AgZn2AlSe4 (space group I-42m, No. 121) by r²SCAN → static dielectric constant κ 9.2